Formula; Case; Functional; Remark; Result
gaseous Rh(NH3); name: amminerhodium; binary-encounter-Bethe (BEB) theory on Hartree-Fock orbitals with an ωB97M-V threshold; "not checked against measurements; Hartree-Fock's electronic state may differ from DFT's"; "maximum total electron ionization cross section σ_max 9.57 Å²; energy of the electron-impact ionisation cross-section maximum 67 eV"
gaseous Zr(NH2)(NMe2); name: amido(dimethylamido)zirconium; binary-encounter-Bethe (BEB) theory on Hartree-Fock orbitals with an ωB97M-V threshold; "not checked against measurements; its ionization threshold is unsure; Hartree-Fock's electronic state may differ from DFT's; a ground state's spin is unsure; spin-contaminated"; "maximum total electron ionization cross section σ_max 15.9 Å²; energy of the electron-impact ionisation cross-section maximum 69 eV"
gaseous W(CO)5; name: pentacarbonyltungsten; binary-encounter-Bethe (BEB) theory on Hartree-Fock orbitals with an ωB97M-V threshold; "not checked against measurements; its ionization threshold is unsure; Hartree-Fock's electronic state may differ from DFT's"; "maximum total electron ionization cross section σ_max 18.5 Å²; energy of the electron-impact ionisation cross-section maximum 86 eV"
gaseous Co(C2H4)2; name: bis(ethylene)cobalt; binary-encounter-Bethe (BEB) theory on Hartree-Fock orbitals with an ωB97M-V threshold; "not checked against measurements; its ionization threshold is unsure; Hartree-Fock's electronic state may differ from DFT's; spin-contaminated"; "maximum total electron ionization cross section σ_max 14.2 Å²; energy of the electron-impact ionisation cross-section maximum 74 eV"
gaseous CuCl(C2H4); name: chloro(ethylene)copper; binary-encounter-Bethe (BEB) theory on Hartree-Fock orbitals with an ωB97M-V threshold; "not checked against measurements; Hartree-Fock's electronic state may differ from DFT's"; "maximum total electron ionization cross section σ_max 10.9 Å²; energy of the electron-impact ionisation cross-section maximum 84 eV"
gaseous InMe2(NH2); name: amidodimethylindium; binary-encounter-Bethe (BEB) theory on Hartree-Fock orbitals with an ωB97M-V threshold; not checked against measurements; "maximum total electron ionization cross section σ_max 13.3 Å²; energy of the electron-impact ionisation cross-section maximum 74 eV"
gaseous Mg(NMe2)2; name: bis(dimethylamido)magnesium; binary-encounter-Bethe (BEB) theory on Hartree-Fock orbitals with an ωB97M-V threshold; not checked against measurements; "maximum total electron ionization cross section σ_max 19.4 Å²; energy of the electron-impact ionisation cross-section maximum 70 eV"
gaseous Ru(allyl)Br; name: (allyl)bromoruthenium; binary-encounter-Bethe (BEB) theory on Hartree-Fock orbitals with an ωB97M-V threshold; "not checked against measurements; Hartree-Fock's electronic state may differ from DFT's"; "maximum total electron ionization cross section σ_max 16.2 Å²; energy of the electron-impact ionisation cross-section maximum 72 eV"
gaseous SiOI; name: iodooxosilicon; binary-encounter-Bethe (BEB) theory on Hartree-Fock orbitals with an ωB97M-V threshold; not checked against measurements; "maximum total electron ionization cross section σ_max 8.93 Å²; energy of the electron-impact ionisation cross-section maximum 66 eV"
gaseous Si(O)MeF; name: fluoro(methyl)oxosilicon; binary-encounter-Bethe (BEB) theory on Hartree-Fock orbitals with an ωB97M-V threshold; not checked against measurements; "maximum total electron ionization cross section σ_max 7.76 Å²; energy of the electron-impact ionisation cross-section maximum 88 eV"
gaseous BMe(AsH3); name: (arsine)(methyl)boron; binary-encounter-Bethe (BEB) theory on Hartree-Fock orbitals with an ωB97M-V threshold; "not checked against measurements; a ground state's spin is unsure"; "maximum total electron ionization cross section σ_max 10.9 Å²; energy of the electron-impact ionisation cross-section maximum 60 eV"
gaseous GeCl2(OH2); name: aquadichlorogermanium; binary-encounter-Bethe (BEB) theory on Hartree-Fock orbitals with an ωB97M-V threshold; not checked against measurements; "maximum total electron ionization cross section σ_max 11.8 Å²; energy of the electron-impact ionisation cross-section maximum 70 eV"
gaseous SiH3(nBu); name: butylsilane; binary-encounter-Bethe (BEB) theory on Hartree-Fock orbitals with an ωB97M-V threshold; not checked against measurements; "maximum total electron ionization cross section σ_max 14.9 Å²; energy of the electron-impact ionisation cross-section maximum 71 eV"
gaseous Ti(OEt)4; name: tetraethoxotitanium; binary-encounter-Bethe (BEB) theory on Hartree-Fock orbitals with an ωB97M-V threshold; "not checked against measurements; Hartree-Fock's electronic state may differ from DFT's"; "maximum total electron ionization cross section σ_max 29.6 Å²; energy of the electron-impact ionisation cross-section maximum 84 eV"
gaseous Te(OH)(OMe); name: hydroxo(methoxo)tellurium; binary-encounter-Bethe (BEB) theory on Hartree-Fock orbitals with an ωB97M-V threshold; not checked against measurements; "maximum total electron ionization cross section σ_max 10.5 Å²; energy of the electron-impact ionisation cross-section maximum 76 eV"
gaseous Si(CF3)Cl2; name: dichloro(trifluoromethyl)silicon; binary-encounter-Bethe (BEB) theory on Hartree-Fock orbitals with an ωB97M-V threshold; not checked against measurements; "maximum total electron ionization cross section σ_max 12.1 Å²; energy of the electron-impact ionisation cross-section maximum 88 eV"
gaseous CoOBr2; name: dibromooxocobalt; binary-encounter-Bethe (BEB) theory on Hartree-Fock orbitals with an ωB97M-V threshold; "not checked against measurements; its ionization threshold is unsure; Hartree-Fock's electronic state may differ from DFT's"; "maximum total electron ionization cross section σ_max 10.8 Å²; energy of the electron-impact ionisation cross-section maximum 73 eV"
gaseous TiOBr2; name: dibromooxotitanium; binary-encounter-Bethe (BEB) theory on Hartree-Fock orbitals with an ωB97M-V threshold; "not checked against measurements; Hartree-Fock's electronic state may differ from DFT's"; "maximum total electron ionization cross section σ_max 11.7 Å²; energy of the electron-impact ionisation cross-section maximum 70 eV"
gaseous TaCl4(dmae); name: tetrachloro(2-dimethylaminoethoxo)tantalum; binary-encounter-Bethe (BEB) theory on Hartree-Fock orbitals with an ωB97M-V threshold; "not checked against measurements; Hartree-Fock's electronic state may differ from DFT's"; "maximum total electron ionization cross section σ_max 28.5 Å²; energy of the electron-impact ionisation cross-section maximum 77 eV"
gaseous Sn(OH)(Me-amd); name: (N,N'-dimethylacetamidinato)(hydroxo)tin; binary-encounter-Bethe (BEB) theory on Hartree-Fock orbitals with an ωB97M-V threshold; not checked against measurements; "maximum total electron ionization cross section σ_max 19.3 Å²; energy of the electron-impact ionisation cross-section maximum 75 eV"
gaseous NbOBr; name: bromooxoniobium; binary-encounter-Bethe (BEB) theory on Hartree-Fock orbitals with an ωB97M-V threshold; "not checked against measurements; Hartree-Fock's electronic state may differ from DFT's"; "maximum total electron ionization cross section σ_max 10.2 Å²; energy of the electron-impact ionisation cross-section maximum 69 eV"
gaseous Re(OH)4; name: tetrahydroxorhenium; binary-encounter-Bethe (BEB) theory on Hartree-Fock orbitals with an ωB97M-V threshold; "not checked against measurements; its ionization threshold is unsure; Hartree-Fock's electronic state may differ from DFT's"; "maximum total electron ionization cross section σ_max 11.4 Å²; energy of the electron-impact ionisation cross-section maximum 93 eV"
gaseous SiCl2; name: silicon dichloride; binary-encounter-Bethe (BEB) theory on Hartree-Fock orbitals with an ωB97M-V threshold; -; maximum total electron ionization cross section σ_max 9.33 Å²
gaseous [LiCl]2; name: lithium chloride dimer; binary-encounter-Bethe (BEB) theory on Hartree-Fock orbitals with an ωB97M-V threshold; not checked against measurements; "maximum total electron ionization cross section σ_max 9.94 Å²; energy of the electron-impact ionisation cross-section maximum 61 eV"
gaseous ZrCpCl3; name: trichloro(cyclopentadienyl)zirconium; binary-encounter-Bethe (BEB) theory on Hartree-Fock orbitals with an ωB97M-V threshold; "not checked against measurements; Hartree-Fock's electronic state may differ from DFT's"; "maximum total electron ionization cross section σ_max 22.6 Å²; energy of the electron-impact ionisation cross-section maximum 74 eV"
gaseous SiH2FBr; name: bromofluorosilane; binary-encounter-Bethe (BEB) theory on Hartree-Fock orbitals with an ωB97M-V threshold; not checked against measurements; "maximum total electron ionization cross section σ_max 7.93 Å²; energy of the electron-impact ionisation cross-section maximum 73 eV"
gaseous Ga(NCO); name: (isocyanato)gallium; binary-encounter-Bethe (BEB) theory on Hartree-Fock orbitals with an ωB97M-V threshold; not checked against measurements; "maximum total electron ionization cross section σ_max 7.07 Å²; energy of the electron-impact ionisation cross-section maximum 85 eV"
gaseous SnH3Me; name: trihydrido(methyl)tin; binary-encounter-Bethe (BEB) theory on Hartree-Fock orbitals with an ωB97M-V threshold; not checked against measurements; "maximum total electron ionization cross section σ_max 8.21 Å²; energy of the electron-impact ionisation cross-section maximum 62 eV"
gaseous Mo(EtCp)(CO)2(NO); name: dicarbonyl(ethylcyclopentadienyl)(nitrosyl)molybdenum; binary-encounter-Bethe (BEB) theory on Hartree-Fock orbitals with an ωB97M-V threshold; "not checked against measurements; its ionization threshold is unsure; Hartree-Fock's electronic state may differ from DFT's"; "maximum total electron ionization cross section σ_max 28.2 Å²; energy of the electron-impact ionisation cross-section maximum 81 eV"
gaseous SiH3(NiPr2); name: (diisopropylamino)silane (DIPAS); binary-encounter-Bethe (BEB) theory on Hartree-Fock orbitals with an ωB97M-V threshold; not checked against measurements; "maximum total electron ionization cross section σ_max 21.9 Å²; energy of the electron-impact ionisation cross-section maximum 74 eV"
gaseous LaH2(NH2); name: amidodihydridolanthanum; binary-encounter-Bethe (BEB) theory on Hartree-Fock orbitals with an ωB97M-V threshold; "not checked against measurements; Hartree-Fock's electronic state may differ from DFT's"; "maximum total electron ionization cross section σ_max 9.78 Å²; energy of the electron-impact ionisation cross-section maximum 62 eV"
gaseous Rh(SiH3); name: (silyl)rhodium; binary-encounter-Bethe (BEB) theory on Hartree-Fock orbitals with an ωB97M-V threshold; "not checked against measurements; Hartree-Fock's electronic state may differ from DFT's"; "maximum total electron ionization cross section σ_max 10.3 Å²; energy of the electron-impact ionisation cross-section maximum 65 eV"